[r2SCAN+rVV10] Y₂Te₂S [P4̄m2]: crystal density = 5.52 g/cm3, energy relative to competing phases = 107 meV atom⁻¹, E_coh = 5.18 eV/atom
[r2SCAN meta-GGA] Ta₇Si [C2/m]: crystal density = 15.43 g/cm3, energy relative to competing phases = 23 meV atom⁻¹, E_coh = 7.77 eV/atom
[r2SCAN meta-GGA] VBN2 [R3m], (11-20) surface: surface energy σ = 2.19 J m⁻²
[r2SCAN meta-GGA] BiPoONF2 [Pmm2], (100) surface (remark: perhaps lowered by a distortion): surface energy σ = 0.30 J m⁻²
[the relaxation of a second structure type (r2SCAN)] rock-salt LiBr [Fm-3m]: ΔEg^DFT (initial phase → ZB phase) = -0.22 eV, volume change on transformation to the zinc-blende structure = 21.5 %
[PBEsol+DMFT at 600 K with a fixed double counting, paramagnetic] Ni2Pd3Cu [P4/mmm]: charge gap of the paramagnetic DMFT solution = 0.0 eV, mass renormalisation factor within DMFT = 2.06, Sommerfeld constant per formula unit calculated within DMFT = 65.9 mJ/(mol K²), maximum DMFT instantaneous local moment √⟨m_z²⟩ = 1.07 Bohr magnetons, largest screened local moment along one axis from paramagnetic DMFT = 0.60 Bohr magnetons
[r2SCAN meta-GGA] TaFeAl2 [P-3m1]: magnetic moment per atom = 0.67 μ_B/atom
[r2SCAN meta-GGA] Mn₃Zn [Pmmn]: ΔEf = -0.07 eV/atom